r²SCAN with semicore states run on amorphous InGaZnO4 (cooled at 3 K/ps), Zn atom (bonded to 4 O at 1.88 to 2.02 Å), defect-free, quenched sample 4 (remark: such values missed their lab check; a learned potential made the glass) finished: quadrupole coupling C_Q of ⁶⁷Zn = -20.4 MHz
HSE06 on r²SCAN geometries run on a-InGaZnO (In:Ga:Zn = 1:3:6), Zn atom (bonded to 4 O; 3.85 Å from the defect) at an O vacancy (charge +2; the missing O was bonded to 1 Ga and 2 Zn; nearest metals Zn at 1.9 Å, Ga at 2.4 Å, Zn at 2.5 Å, Ga at 2.8 Å and Zn at 3.6 Å) (remark: such values missed their lab check; a learned potential made the glass) finished: quadrupole coupling C_Q of ⁶⁷Zn = 20.0 MHz